Simulation summary

r2SCAN+rVV10 predicts that Cu₂ZnGeSeS₃ (Cm, #8) has a me* of 0.14 m_0.
PBEsol+U predicts that Zn₃BiI₃ (Pm, #6) has a me* of 0.07 m_0.
TASK gives Na₂HfTeO₆ (R3̄, #148) a me* of 0.50 m_0.
DFT-HSE06 predicts that SrAg₂Se₂ (P3̄m1, #164) has a me* of 0.14 m_0.
WC predicts that Ca₂ZnWO₆ (I4/m, #87) (remark: doubtful) has a me* of 2.27 m_0.
DFT-r2SCAN predicts that InAl₃PSb₃ (R3m, #160) has a me* of 0.18 m_0.
DFT-HSE06 gives AgAl₂Te₃I (Cm, #8) (remark: doubtful) a me* of 0.26 m_0.
mBJ predicts that NaCa2PO (P4/mmm) has a me* of 0.38 m_0.
DFT-PBEsol predicts that Bi₂LuO₄F (C2/m, #12) has a me* of 0.39 m_0.
DFT-PBEsol gives AgAuCuTaTe4 (P222) a me* of 0.83 m_0.
DFT-r2SCAN gives BaSrInRh3O8 (R3m) a me* of 1.25 m_0.
DFT-PBEsol gives Mg₂SiTe₂Se₂ (Fmm2, #42) a me* of 0.65 m_0.